Computed values

At the r2SCAN+rVV10 level, layered hexagonal GaN with buckling suppressed by constraint (in-plane cell vectors of the wurtzite phase's (0001) plane scaled by -3% biaxial strain) (remark: not checked against measurements) shows an energy difference from the wurtzite film, E − E_film(wurtzite) of 720.8 meV per formula unit. According to HSE06 on r2SCAN geometries, an O atom (bonded to 3 In and 1 Zn; 2.99 Å from the defect) at interstitial H (charge -1; as a hydroxyl; nearest metals Ga at 2.3 Å, Zn at 2.5 Å, Ga at 2.6 Å, In at 2.8 Å and In at 2.8 Å) in amorphous In-Ga-Zn-O (In:Ga:Zn = 3:2:1) (remark: such values missed their lab check; a learned potential made the glass; metals trap two of the electrons, and in HSE06 such forms are almost never as stable as charge +1; includes a lasting rearrangement of the glass) has a ¹⁷O C_Q of -3.09 MHz. At the r2SCAN+rVV10 level, the reaction Zr-O + H2 → Zr-H + H-O of one molecule with one Zr-O bond in amorphous ZrO2 network (in the product state for one representative 2.02 Å Zr–O bond, attacked Zr initially coordinated by 7 O, leaving O by 3 Zr at 107° and 145° to that bond) (remark: a learned potential made the glass; other bonds change too; the attacked bond doesn't fully break) shows a separation between the Zr under attack and the departing O of 2.12 Å, an interatomic distance from the attacked Zr center to the attacking H of the reacting molecule of 2.18 Å, an interatomic distance between the reacting molecule's attacking H and the migrating H of 3.30 Å and an O···H distance (leaving atom to transferred atom) of 0.98 Å. At the HSE06 (relaxed in HSE06) level, O_i in a-Ga-Zn-O (Ga:Zn = 1:2) (site with a peroxide configuration at q = 0, O–Ga = 1.95 Å and O–Zn = 2.07, 2.25 Å on one O, O–Zn = 2.07, 2.09 Å on the other) (remark: a learned potential made the glass; not checked against measurements, and a related check on crystals missed; the RPA puts such levels lower in energy; one site in one model) shows a transition level (0/−2) below E_c of 1.52 eV. At the PBE0-D3(BJ)/SMD//B3LYP-D4 with no outer waters level, the reaction [Ni(HO2)2(H2O)4] + HO2⁻ ⇌ [Ni(HO2)3(H2O)3]⁻ + H2O in aqueous solution (ligand, in any protonation state: peroxide) (remark: the same calculation in ωB97M-V/SMD missed its lab check; the method's mean absolute error on like measurements is 8.8 log units) shows a log10 of the complex formation constant at 25 °C of 8.9. At the ωB97M-V//ωB97X-D3(BJ) level, the gas-phase dissociation Ir(EtCp)(C2H4)⁺ → Ir(EtCp) + C2H4⁺ (remark: not checked against measurements) shows a 0 K dissociation energy of 6.52 eV. According to r²SCAN, the polar o-phase of Hf0.5Zr0.5O2 (Pca2₁) (polar-phase (001) in-plane lattice, ε_∥ = -1%, this phase in its lowest-energy epitaxial orientation, single quasirandom Hf16Zr16O64 supercell) (remark: not checked against measurements) has a shortest lattice parameter of the pseudocubic cell of 5.000 Å, a b_pc (a_pc ≤ b_pc ≤ c_pc) of 5.110 Å and a longest pseudocubic lattice parameter of 5.214 Å. According to harmonic transition-state theory on RPBE//rev-vdW-DF2, the reaction MoOI3* → MoI3* + O* on Si-terminated tetragonal MoSi2(112) (remark: the saddle has no imaginary mode on a rigid slab; further bonds break past the saddle) has a log10 k_f(200 °C) in s⁻¹ of 11.6, a log10 k_f(300 °C) in s⁻¹ of 11.8, a log10 k_f(400 °C) in s⁻¹ of 11.9 and a log10 of the reverse rate constant in s⁻¹ at 300 °C, per site at unit coverages of 3.6. At the rev-vdW-DF2 on r2SCAN+rVV10 geometries level, the reaction Al-O + HF → Al-F + H-O of one molecule with one Al-O bond in amorphous Al2O3 network (for cleavage of one 1.88 Å bond selected for a low transition-state energy, where the attacked Al has 5 O neighbors and the departing O has 3 Al neighbors, with angles of 94° and 131° to the bond at that O) (remark: barely checked against measurements; a learned potential made the glass; probably about 0.2 eV too low, to judge by coupled cluster on molecules; the search is unsure in glasses with a metal) shows an E(TS) − E(free molecule) − E(empty glass) of -0.41 eV. According to r2SCAN+rVV10+SOC, a single W atom adsorbed on a free-standing 2H-WSe2 monolayer at +2% biaxial strain (remark: the same atoms are lower as another defect; such values missed their lab check) has a double acceptor level (−1/−2) above E_v of 1.68 eV, a double acceptor level (−1/−2) below E_c of -0.51 eV and an ε(-1/-2) − E_vac of -3.49 eV. According to ωB97M-V with measured sublimation enthalpies, the reaction Ru(acac)3(g) + 3/2 BH3(g) → Ru(s) + 3/2 BH2OC(CH3)(CHC(CH3)(O))(g) + 3/2 Hacac(g) (Hacac: acetylacetone (enol), acac: acetylacetonate) (remark: this method missed its lab check) has an enthalpy of reaction at 298 K of -3.88 eV. At the B3LYP-D4/C-PCM level, the first intermediate in the aqueous oxidation of the Ga-P bond of Ga(OH)2(H2O)-PH2 (a cluster model of GaP) by Cl2 (3 further explicit waters, etchant at 1 mol/L, multistep oxidation; at this point: with the bond whole and no new group other than water on the metal after the oxidant has split) shows a Ga–P distance to the leaving group of 2.465 Å.